compound  case  method  result
gas-phase oxygen transfer Ru(dmbd)(CO)2 + N2O → RuO(dmbd)(CO)2 + N2  dmbd: 2,3-dimethylbutadiene  ωB97X-D3(BJ)  Hirshfeld stockholder charge of the first reactant's ruthenium atom 0.30 e; separation between the N and O atoms of the second reactant's reacting bond 1.18 angstrom; Mayer's bond order for the reacting nitrogen-oxygen bond in the second-listed reactant 1.74; Hirshfeld stockholder charge on the N atom where the second reactant reacts 0.22 e
gas-phase oxidative addition Ru(cymene) + NH3 → RuH(cymene)(NH2)  cymene: p-cymene  ωB97X-V  Hirshfeld stockholder charge of the first reactant's ruthenium atom 0.19 e
gas-phase reaction Ru(chd)(CO)2 + B(OH)(OSiH3)2 → RuH(OB(OSiH3)2)(chd)(CO)2  second reactant: a molecular model of boron's hydroxyl; surface modeled: silica; chd: 1,3-cyclohexadiene  ωB97X-D3(BJ)  Hirshfeld stockholder charge of the first reactant's ruthenium atom 0.30 e; separation between the H and O atoms of the second reactant's reacting bond 0.96 angstrom; Mayer's bond order for the reacting hydrogen-oxygen bond in the second-listed reactant 0.91
gas-phase oxidative addition of CH4 to Ru(tmm)(CO)2 to give RuH(CH3)(tmm)(CO)2  tmm: trimethylenemethane  ωB97X-D3(BJ)  Hirshfeld stockholder charge of the first reactant's ruthenium atom 0.34 e; separation between the C and H atoms of the second reactant's reacting bond 1.10 angstrom; Mayer's bond order for the reacting carbon-hydrogen bond in the second-listed reactant 1.00; net atomic charge of C in the second reactant from Hirshfeld analysis -0.17 e
oxidative addition Ru(CH2CHCHCH2)(CO)2(g) + NH3(g) → RuH(CH2CHCHCH2)(NH2)(CO)2(g)  -  ωB97X-D3(BJ)  Hirshfeld stockholder charge of the first reactant's ruthenium atom 0.31 e; separation between the N and H atoms of the second reactant's reacting bond 1.01 angstrom; Mayer's bond order for the reacting nitrogen-hydrogen bond in the second-listed reactant 1.00; net atomic charge of N in the second reactant from Hirshfeld analysis -0.33 e
gas-phase reaction Ru(chd)(CO)2 + Si(OH)(NH2)3 → RuH(OSi(NH2)3)(chd)(CO)2  second reactant: a molecular model of a silanol on nitride; surface modeled: silicon nitride; chd: 1,3-cyclohexadiene  ωB97X-D3(BJ)  Hirshfeld stockholder charge of the first reactant's ruthenium atom 0.30 e; separation between the H and O atoms of the second reactant's reacting bond 0.96 angstrom; Mayer's bond order for the reacting hydrogen-oxygen bond in the second-listed reactant 0.94
the gas-phase reaction Ru(C2H5)Cp(CO) + B(OH)(OSiH3)2 → RuH(OB(OSiH3)2)(C2H5)Cp(CO)  second reactant: a molecular model of boron's hydroxyl; surface modeled: silica  ωB97X-D3(BJ)  Hirshfeld stockholder charge of the first reactant's ruthenium atom 0.29 e; separation between the H and O atoms of the second reactant's reacting bond 0.96 angstrom; Mayer's bond order for the reacting hydrogen-oxygen bond in the second-listed reactant 0.91
gas-phase reaction RuO4 + Si(OH)(OSiH3)3 → RuO3(OSi(OSiH3)3)(OH)  second reactant: a molecular model of a lone silanol; surface modeled: silica  ωB97X-D3(BJ)  Hirshfeld stockholder charge of the first reactant's ruthenium atom 1.07 e; separation between the H and O atoms of the second reactant's reacting bond 0.96 angstrom; Mayer's bond order for the reacting hydrogen-oxygen bond in the second-listed reactant 0.93
HCl oxidative addition to [Ru(dmbd)(CO)2] forming [RuH(dmbd)Cl(CO)2] in the gas phase  dmbd: 2,3-dimethylbutadiene  ωB97X-D3(BJ)  Hirshfeld stockholder charge of the first reactant's ruthenium atom 0.30 e; separation between the Cl and H atoms of the second reactant's reacting bond 1.28 angstrom; Mayer's bond order for the reacting chlorine-hydrogen bond in the second-listed reactant 0.99; net atomic charge of Cl in the second reactant from Hirshfeld analysis -0.13 e
gas-phase oxidative addition Ru(chd)(CO)2 + SiH2Cl2 → RuH(SiHCl2)(chd)(CO)2  chd: 1,3-cyclohexadiene  ωB97X-D3(BJ)  Hirshfeld stockholder charge of the first reactant's ruthenium atom 0.30 e; separation between the Si and H atoms of the second reactant's reacting bond 1.47 angstrom; Mayer's bond order for the reacting silicon-hydrogen bond in the second-listed reactant 0.94; net atomic charge of Si in the second reactant from Hirshfeld analysis 0.35 e
gas-phase oxidative addition of NH3 to Ru(tmm)(CO)2 to give RuH(NH2)(tmm)(CO)2  tmm: trimethylenemethane  ωB97X-D3(BJ)  Hirshfeld stockholder charge of the first reactant's ruthenium atom 0.34 e; separation between the N and H atoms of the second reactant's reacting bond 1.01 angstrom; Mayer's bond order for the reacting nitrogen-hydrogen bond in the second-listed reactant 1.00; net atomic charge of N in the second reactant from Hirshfeld analysis -0.33 e
the gas-phase oxidative addition Ru(CH3)Cp(CO) + Si2H6 → Ru(SiH3)2(CH3)Cp(CO)  -  ωB97X-D3(BJ)  Hirshfeld stockholder charge of the first reactant's ruthenium atom 0.32 e; second-reactant Si-Si bond length for the bond that reacts 2.33 angstrom; Mayer bond order of the reacting Si–Si bond in the second reactant 0.95; Hirshfeld stockholder charge on the Si atom where the second reactant reacts 0.2 e
gas-phase oxidative addition Ru(Me-amd)2(CO) + SiH4 → RuH(Me-amd)2(SiH3)(CO)  Me-amd: N,N'-dimethylacetamidinate  ωB97X-D3(BJ)  Hirshfeld stockholder charge of the first reactant's ruthenium atom 0.47 e; separation between the Si and H atoms of the second reactant's reacting bond 1.48 angstrom; Mayer's bond order for the reacting silicon-hydrogen bond in the second-listed reactant 0.96; net atomic charge of Si in the second reactant from Hirshfeld analysis 0.29 e
gas-phase oxidative addition Ru(acac)2(CO) + HCl → RuH(acac)2Cl(CO)  acac: acetylacetonate  ωB97X-D3(BJ)  Hirshfeld stockholder charge of the first reactant's ruthenium atom 0.49 e; separation between the Cl and H atoms of the second reactant's reacting bond 1.28 angstrom; Mayer's bond order for the reacting chlorine-hydrogen bond in the second-listed reactant 0.99; net atomic charge of Cl in the second reactant from Hirshfeld analysis -0.13 e
gas-phase oxidative addition Ru(cymene) + H2 → RuH2(cymene)  cymene: p-cymene  ωB97X-V  Hirshfeld stockholder charge of the first reactant's ruthenium atom 0.19 e
oxidative addition Ru(CO)3(g) + Si2H6(g) → Ru(SiH3)2(CO)3(g)  -  ωB97X-D3(BJ)  Hirshfeld stockholder charge of the first reactant's ruthenium atom 0.20 e; second-reactant Si-Si bond length for the bond that reacts 2.33 angstrom; Mayer bond order of the reacting Si–Si bond in the second reactant 0.95; Hirshfeld stockholder charge on the Si atom where the second reactant reacts 0.2 e